DFT results

DFT (PBE) run on LuTa₃B₅ (Cmcm) finished: formation energy = -0.8 eV/atom
HSE06 hybrid DFT run on SrAlSiH (P3m1) finished: formation energy = -0.5 eV/atom
HSEsol run on Li5GaSe4 (I-42m) finished: formation energy = -1.2 eV/atom
r2SCANh run on BaAgSeF (P4/nmm) finished: formation energy = -2.3 eV/atom